Calculated properties

At the B3LYP-D4/C-PCM level, NH3-mediated water attack that cleaves the Si–O bond of Si(CH3)2(OH)-OSi(OH)3 (a molecular model of a low-κ organosilicate) in aqueous solution (associative pathway, 3 additional explicit waters, etchant concentration 1 mol/L) (remark: this method missed its lab check) shows an increase in Gibbs energy at 25 °C across the pair of points setting the barrier in ωB97M-V of 87.7 kJ/mol.
At the r2SCAN+rVV10 level, Ca/Zr co-substituted wurtzite GaN with cation-site fractions of 16.7% Ca and 16.7% Zr ((0001) epitaxial film, +2% biaxial strain, alloy modeled by one Ga32Ca8Zr8N48 SQS) shows an average volume per cation of 26.27 Å3, a c/a ratio of 1.513, a mean wurtzite u value of 0.3956 and an average in-plane stress (positive = tensile, negative = compressive) of 4.8 GPa.